DFT results

We ran HSE12 on tetragonal PdNb₂ (space group I4/mcm) (on the lattice of Nb2Ni) (remark: without LO-TO splitting) and found that its highest Γ-point phonon frequency is 410 1/cm.

We ran DFT (r2SCAN) on orthorhombic ZnAu₂CaSr (space group Imm2) (-1% uniaxial strain along [001]) (remark: without LO-TO splitting) and found that its highest Γ-point phonon frequency is 167 1/cm.

When Mo2RhAl (space group Pmmm) is calculated with PET-MAD-S 1.6 (machine-learned potential) (remark: without LO-TO splitting), the highest Γ-point phonon frequency is 344 1/cm.

When Al2PAs (space group P3m1) (on the lattice of Ga2PAs) is calculated with HISS (remark: without LO-TO splitting), the highest Γ-point phonon frequency is 490 1/cm.

When rhombohedral NbKCl₆ (space group R3̄) (at 8 GPa) is calculated with DFT (PBEsol) (remark: without LO-TO splitting), the highest Γ-point phonon frequency is 401 1/cm.

We ran DFT (PBEsol) on orthorhombic Ga₃NP₂ (space group C222) (remark: without LO-TO splitting) and found that its highest Γ-point phonon frequency is 513 1/cm.

We ran DFT (PBEsol) on tetragonal NbTl₂NaSe₄ (space group I4̄2m) (remark: without LO-TO splitting) and found that its highest Γ-point phonon frequency is 308 1/cm.

When tetragonal ordered IrIn₀.₅Ga₀.₅ (space group P4/mmm) is calculated with DFT (PBEsol) (remark: without LO-TO splitting), the highest Γ-point phonon frequency is 229 1/cm.

When GaMo₂C MAX phase (space group P6₃/mmc) is calculated with MACE-MPA-0 (machine-learned potential) (remark: without LO-TO splitting), the highest Γ-point phonon frequency is 406 1/cm.

We ran DFT (r2SCAN) on monoclinic ordered Cd₀.₂₅Zn₀.₇₅Se₀.₅Te₀.₅ (space group Pm) (-3.6% biaxial strain in the (010) plane, other dimensions held) (remark: without LO-TO splitting) and found that its highest Γ-point phonon frequency is 235 1/cm.

We ran DFT (PBEsol) on tetragonal Ru₅NiPd₂ (space group I4/mmm) (remark: without LO-TO splitting) and found that its highest Γ-point phonon frequency is 234 1/cm.

When Sc2InAlN4 (space group Cmmm) is calculated with DFT (LDA) (remark: without LO-TO splitting), the highest Γ-point phonon frequency is 670 1/cm.